Calculated properties

r2SCAN meta-GGA run on ZnInGaO4 (R3m), Sb on Zn's site, ordered model, charge +3 finished: minimum principal value of the onsite force-constant tensor Φii of the antimony atom = 33.5 eV/Å², intermediate principal value of the onsite force-constant tensor Φii of the antimony atom = 41.3 eV/Å², on-site spring constant k_max of antimony in the direction of greatest stiffness = 41.3 eV/Å²
HSE06 hybrid DFT run on 4H-SiC (P63mc), Sb on C's site, 4H polytype, hexagonal (h) C site, charge +1 (remark: from a small supercell, whose images affect the defect strongly) finished: minimum principal value of the onsite force-constant tensor Φii of the antimony atom = 28.9 eV/Å², intermediate principal value of the onsite force-constant tensor Φii of the antimony atom = 29.4 eV/Å², on-site spring constant k_max of antimony in the direction of greatest stiffness = 29.4 eV/Å²
HSE06 hybrid DFT run on monoclinic Ga2O3, substitutional Sb on the Ga site, octahedral Ga site, +2 charge state finished: minimum principal value of the onsite force-constant tensor Φii of the antimony atom = 34.1 eV/Å², intermediate principal value of the onsite force-constant tensor Φii of the antimony atom = 41.1 eV/Å², on-site spring constant k_max of antimony in the direction of greatest stiffness = 45.0 eV/Å²
r2SCAN meta-GGA run on c-BAs, substitutional Sb on the B site, charge state q = 0 (remark: rough, as its electronic state depends on the k-points; rough, as an atom is too loosely held to be harmonic) finished: minimum principal value of the onsite force-constant tensor Φii of the antimony atom = 14.6 eV/Å², intermediate principal value of the onsite force-constant tensor Φii of the antimony atom = 16.8 eV/Å², on-site spring constant k_max of antimony in the direction of greatest stiffness = 16.8 eV/Å²